Computed values

## amorphous HfO2 on amorphous SiO2, Hf atom (bonded to 6 O at 1.97 to 2.73 Å; 2.1 Å from the defect's centre; 4.8 Å into the amorphous HfO2 from the interface) at an O vacancy (charge +1; spin moment 1 μB; 5.5 Å into the amorphous HfO2 from the interface) in a stack
PBEsol ΔSCF on HSE06 geometries results
remark: atoms' shifts narrowly missed their lab check; one small model of the interface; the frozen core made Hf's shifts 21% too large in test molecules
initial-state part of the Hf 4f shift (relative to the mean line inside the amorphous HfO2 without the defect): -0.14 eV
final-state (screening) part of the Hf 4f shift (relative to the mean line inside the amorphous HfO2 without the defect): -0.33 eV

## monoclinic HfO2, carbon substituting for oxygen, charge -1, spin 1/2, on the O site with 4 Hf at a mean 2.20 Å, about C1 symmetry, nucleus: O with 4 Hf at 2.13 to 2.27 Å, 2.66 Å from the atom with the most spin
DD-PBE0 on HSE06 geometries results
remark: this charge is never the stable one
isotropic ¹⁷O hyperfine coupling a: -7.84 MHz
axial ¹⁷O hyperfine coupling b (A∥ = a + 2b): -4.36 MHz
quadrupole coupling eQVzz/h of ¹⁷O: -0.72 MHz
net spin on the atom (in its Voronoi cell): 0.025 electrons

## the gas-phase silylation SiH2Cl2 + SiH2Cl2 → SiH2ClSiHCl2 + HCl
r2SCAN-D4//ωB97X-D3(BJ) results
remark: not checked against measurements
activation enthalpy at 298 K (from separated reactants, singlet path): 219.1 kJ/mol

## amorphous InGaZnO4 with a surface OH density of 6.9 nm⁻², Cl atom (bonded to Ga of the surface) of reacted SiH2Cl2 (split into ClH2Si (on O) and Cl (on Ga)), coverage 0.86 × 10¹⁴ cm⁻²
HSE06 ΔSCF on r2SCAN+rVV10 geometries results
remark: its lab check passed, but had no case like this; one small patch, and a learned potential made the glass; the surface is metastable, as it has a lower form; other products may be lower
core-level Cl 2p3/2 binding energy (from the vacuum level of the adsorbate-free surface, calibrated to one measured line): 203.54 eV

## the gas-phase dissociative electron attachment e⁻ + SiHFBr → SiFBr⁻ + H
PBE0-D3(BJ)//ωB97X-D3(BJ) results
remark: not checked against measurements
thermochemical threshold energy at 0 K: 0.90 eV

## the first intermediate in the aqueous cleavage of the Si-N bond of Si(NH2)3-NHSi(CH3)3 (a cluster model of SiCN) by HF with H3O⁺, 3 further explicit waters, etchant at 1 mol/L, its parts already together, associative path; at this point: adduct
B3LYP-D4/C-PCM results
Si-N distance (bond to the leaving group): 1.737 Å
Si-F distance (new bond): 1.646 Å
angle between the new bond and the bond to the leaving group: 115 degrees

## P42/nmc tetragonal Hf0.5Zr0.5O2 containing 6.25% germanium on the metal sites, lattice-matched to the polar phase's (111) plane under +1% biaxial strain, own minimum-energy orientation, cation disorder from a single Hf15Zr15Ge2O64 SQS
r²SCAN results
remark: the same calculation in r2SCAN+rVV10 missed its lab check; the tetragonal cell is distorted, and is tetragonal only on average
energy relative to the polar Pca21 film: 1.8 meV per formula unit

## gas-phase dissociative ionization e⁻ + LaCl3(SMe2) → LaCl2(SMe2) + Cl⁺ + 2 e⁻
ωB97M-V//ωB97X-D3(BJ) results
remark: not checked against measurements
thermochemical threshold energy at 0 K: 18.66 eV

## bare Ru(0001), Cl atom (bonded to 3 Ru of the surface; one of 2 alike) of the adsorbed product of the step SiH2Cl* → SiH2* + Cl* (earlier: SiH2Cl2 dissociates at its bond to Cl), coverage 0.99 per nm²
r2SCAN ΔSCF on r2SCAN+rVV10 geometries results
remark: its lab check passed, but had no case like this; two H had left the Si atom beforehand, which the equation doesn't show; the product may have lower forms
core-level Cl 2p3/2 binding energy (from the Fermi level, calibrated to one measured line): 198.73 eV

## CoSi (P213), unsupported Ø 1.08 nm nanowire with [100] axial orientation, made, 38 atoms/cell, cell formula Co19Si19, 300 K, I ∥ wire axis, site-projected within atomic spheres
r²SCAN results
remark: magnetic here, unlike the bulk, perhaps spuriously; functionals differ widely on its moments
share of the ballistic conductance (on the undercoordinated atoms): 81.0 %

## clean Si-Co-Si trilayer-terminated CoSi2(111), surface Co atom (bonded to H and 7 Si; 0.6 Å below the adsorbate-free surface's top heavy atom) beside reacted SiH(NMe2)3 (split into C6H18N3Si (on Co and Si) and H (on Co)), coverage 0.91 × 10¹⁴ cm⁻²
r2SCAN+rVV10 results
remark: other products may be lower
bond length Co-H: 1.57 Å
shortest bond length Co-Si: 2.26 Å
longest bond length Co-Si: 2.36 Å

## lone aluminum atom on a free-standing one-layer 1H-TaS2 membrane with one vacant S column (two S atoms missing)
RPBE on rev-vdW-DF2 geometries results
remark: the same calculation in r2SCAN+rVV10 missed its lab check
binding energy (at its deepest site, against the free atom, positive if bound): 3.21 eV
energy relative to the free atom (at the transition state for passing through): -1.31 eV
energy relative to an adatom on the pristine sheet (at its deepest site): -0.30 eV
energy relative to an adatom on the pristine sheet (at the transition state for passing through): 1.60 eV

## hydroxylated α-Al2O3(0001), with 15.3 bridging OH per nm², reaction O-AlEt2* + H2O → O-AlEt(OH)* + C2H6 (co-reactant's ligand exchange; following O-H* + AlEt3 → O-AlEt2* + C2H6; the grafted Al is bonded to one O and one OH of the surface), 1.37 nm² cell
transition-state theory on rev-vdW-DF2//r2SCAN+rVV10 results
remark: r2SCAN+rVV10 missed its lab check on barriers
log10 of the rate of crossing the barrier in s⁻¹ (from the gas at 1 Torr, per free site, 100 °C): 1.6
log10 of the rate of crossing the barrier in s⁻¹ (from the gas at 1 Torr, per free site, 200 °C): 1.7
log10 of the rate of crossing the barrier in s⁻¹ (from the gas at 1 Torr, per free site, 300 °C): 1.8
log10 of the rate of crossing the barrier in s⁻¹ (from the gas at 1 Torr, per free site, 400 °C): 1.8
log10 of the rate constant of crossing the barrier in s⁻¹ (from the adsorbed state, 100 °C): 3.9
log10 of the rate constant of crossing the barrier in s⁻¹ (from the adsorbed state, 200 °C): 5.7

## monoclinic ZrO2 (P21/c), Be on Zr's site, charge -2, atom: Zr with 7 O at 2.03 to 2.32 Å and 1 Be at 2.63 Å, 2.6 Å from the defect
HSE06 ΔSCF on r2SCAN geometries results
remark: such values missed their lab check, which had only other elements
core-level Zr 3d binding-energy shift (relative to the perfect crystal): -0.33 eV

## the Σ5 (430)/(100)[001] asymmetric tilt grain boundary in fcc Ag
PBEsol + Landauer transport results
remark: the same calculation in r2SCAN missed its lab check
specific resistance: 0.225 fΩ m²
mean electron reflection probability (incident from the (430) grain): 18.7 %
mean electron reflection probability (incident from the (100) grain): 14.1 %
Landauer conductance per area: 0.7312 ×10¹⁵ S/m²

## one scandium atom on free-standing monolayer 1H-MoSe2 with a vacancy of one molybdenum and all its six selenium neighbours
RPBE on r2SCAN+rVV10 geometries results
remark: not checked against measurements; may not be converged; the empty opening is metastable; assumes that the spin changes freely; leaving the opening costs more; this method shows no barrier at that structure
barrier to pass through the sheet from where it lands: -0.01 eV